{"formula": "orthorhombic cadmium selenate", "sg": "No. 31", "xc": "DFT-PBEsol", "formation energy per atom [eV/atom]": -0.90, "expt.": "CdSeO4 (phase not stated): formation enthalpy -151.3 kcal/mol (298 K)"}
{"formula": "orthorhombic gallium(II) telluride", "sg": "No. 42", "xc": "vdW-DF-C09", "formation energy per atom [eV/atom]": -0.32, "expt.": "GaTe (C2/m): formation enthalpy -78.8 kJ/mol (298 K, calorimetry)"}
{"formula": "tetragonal Hg4ZnS5", "sg": "No. 119", "xc": "r2SCAN+rVV10", "formation energy per atom [eV/atom]": -0.40}
{"formula": "tetragonal Ti3Cu2", "sg": "No. 139", "xc": "hybrid DFT (HSE06)", "formation energy per atom [eV/atom]": -0.04}
{"formula": "rhombohedral TlLaSTe", "sg": "No. 160", "xc": "PET-MAD-S 1.6 (machine-learned potential)", "formation energy per atom [eV/atom]": -1.57}
{"formula": "orthorhombic HfAgNiCu", "sg": "No. 47", "xc": "hybrid DFT (HSE06)", "remark": "doubtful: it includes the strain energy of another functional's geometry", "formation energy per atom [eV/atom]": 0.04}
{"formula": "rhombohedral Sn3Ge2CPb2", "sg": "No. 160", "xc": "hybrid DFT (HSE06)", "formation energy per atom [eV/atom]": 0.54}
{"formula": "tetragonal Ti2Ru4NiAl3", "sg": "No. 99", "xc": "r2SCAN+rVV10", "formation energy per atom [eV/atom]": -0.77}
{"formula": "monoclinic Sr5MgS6", "sg": "No. 12", "xc": "DFT-PBEsol", "formation energy per atom [eV/atom]": -2.04}
{"formula": "tetragonal Zn4SSe3", "sg": "No. 115", "xc": "DFT (LDA)", "remark": "doubtful: it includes the strain energy of another functional's geometry", "formation energy per atom [eV/atom]": -0.71}
{"formula": "monoclinic CsRb2Bi3Te2SSe3", "sg": "No. 8", "xc": "PET-OMat-S (machine-learned potential)", "formation energy per atom [eV/atom]": -0.70}
{"formula": "tetragonal CaCdMgSi2", "sg": "No. 119", "xc": "DFT-PBEsol", "formation energy per atom [eV/atom]": -0.28}
{"formula": "rhombohedral LaPd2Ga", "sg": "No. 166", "xc": "MS2", "formation energy per atom [eV/atom]": -0.82}
{"formula": "W2C", "sg": "P-31m", "xc": "PET-OMat-S (machine-learned potential)", "formation energy per atom [eV/atom]": -0.04, "expt.": "W2C (P-3m1): formation enthalpy -26.4 kJ/mol (298 K)"}
{"formula": "monoclinic Au2CdSnS3Se", "sg": "No. 8", "xc": "DFT-PBEsol", "formation energy per atom [eV/atom]": -0.22}
{"formula": "Ti2S3Te", "sg": "P3m1", "xc": "rVV10", "formation energy per atom [eV/atom]": -1.24}
{"formula": "BaZnGa2Al", "sg": "I-4m2", "xc": "r2SCAN+SOC", "formation energy per atom [eV/atom]": -0.43}
{"formula": "monoclinic MgZn4Se3Te2", "sg": "No. 8", "xc": "r2SCAN+SOC", "remark": "doubtful: it includes the strain energy of another functional's geometry", "formation energy per atom [eV/atom]": -0.83}
{"formula": "monoclinic Ge5Si3C6", "sg": "No. 8", "xc": "DFT (r2SCAN)", "formation energy per atom [eV/atom]": 0.44}
{"formula": "Cs2NaTaSe4", "sg": "I-42m", "xc": "SCAN", "formation energy per atom [eV/atom]": -1.25}
{"formula": "Mg2ZrTiN4", "sg": "P2/m", "xc": "DFT (LDA)", "formation energy per atom [eV/atom]": -1.94}
{"formula": "monoclinic Be2Si2PSb3", "sg": "No. 5", "xc": "r2SCAN-L", "formation energy per atom [eV/atom]": -0.04}
{"formula": "orthorhombic K2Na2Mg3ZnP4", "sg": "No. 42", "xc": "DFT-PBEsol", "formation energy per atom [eV/atom]": -0.57}
{"formula": "Hf3PtZn2", "sg": "P-3m1", "xc": "r2SCAN+D3(BJ)-ATM", "formation energy per atom [eV/atom]": -0.44}
{"formula": "trigonal Ga5AlAs4Sb2", "sg": "No. 156", "xc": "DFT-PBEsol", "formation energy per atom [eV/atom]": -0.22}
{"formula": "orthorhombic Ba4ZrSnO8", "sg": "No. 65", "xc": "DFT (r2SCAN)", "formation energy per atom [eV/atom]": -3.05}
{"formula": "trigonal Pb4CGe3", "sg": "No. 156", "xc": "r2SCAN+rVV10", "formation energy per atom [eV/atom]": 0.60}
{"formula": "cubic Ba2ErSbO6", "sg": "No. 225", "xc": "DFT (r2SCAN)", "formation energy per atom [eV/atom]": -2.94}
{"formula": "monoclinic CASN", "sg": "No. 4", "xc": "vdW-DF-cx", "remark": "doubtful: it includes the strain energy of another functional's geometry", "formation energy per atom [eV/atom]": -1.49}
{"formula": "tetragonal HfPd5Al", "sg": "No. 123", "xc": "DFT-PBEsol", "formation energy per atom [eV/atom]": -0.80}
{"formula": "rhombohedral Ga6AlP3As4", "sg": "No. 160", "xc": "PET-OMAD-S (machine-learned potential)", "formation energy per atom [eV/atom]": -0.36}
{"formula": "Rb2YScS4", "sg": "P2/m", "xc": "r2SCAN+D3(BJ)-ATM", "formation energy per atom [eV/atom]": -2.16}